First-principles data

P2_1/m PbTi3O7 (100) grown on F-43m GaSb (110) | r2SCAN+rVV10 | work of interfacial separation 0.397 J/m² | smallest cross-interface atomic separation 1.88 Å | potential step due to the interface dipole -1.07 eV
ZnGa2GeP4 in I-42m | r2SCAN | computed band gap 1.33 eV
Pm-3m YPt3 (100) grown on Fm-3m NaBr (100) | r2SCAN+rVV10 | smallest cross-interface atomic separation 2.93 Å | potential step due to the interface dipole 0.731 eV
F-43m ZnS (110) grown on I4_1/amd HfSiO4 (101) | r2SCAN+rVV10 | work of interfacial separation 0.980 J/m² | smallest cross-interface atomic separation 2.02 Å | potential step due to the interface dipole 1.73 eV